Compound, Case, Method, Remark, C_Q (e²qQ/h) of ¹⁷O [MHz], Asymmetry parameter η of the electric field gradient tensor
InGaZnO4 in the amorphous phase, "O atom (bonded to 2 In and 1 Ga; 3.69 Å from the defect) at interstitial H (charge +1; as a hydroxyl; nearest metals Ga at 2.5 Å, Zn at 2.5 Å, Zn at 2.7 Å, Ga at 2.7 Å and Ga at 2.8 Å)", r2SCAN, such values missed their lab check; a learned potential made the glass; includes a lasting rearrangement of the glass, 3.99, 0.08